r2SCAN+rVV10 run on a 6-atom Mo cluster on bare Si(100), with buckled dimers (p(2×2)) (remark: this method missed its lab check; reactions weren't searched for, so a lower one may exist) finished: energy of the configuration with broken surface bonds relative to the lowest-energy intact one = -1.00 eV
r2SCAN+rVV10 run on 5-atom Sn cluster on Ru(0001) covered by a full monolayer of H in fcc hollow sites (remark: this method missed its lab check; reactions weren't searched for, so a lower one may exist) finished: energy of the configuration with broken surface bonds relative to the lowest-energy intact one = 0.61 eV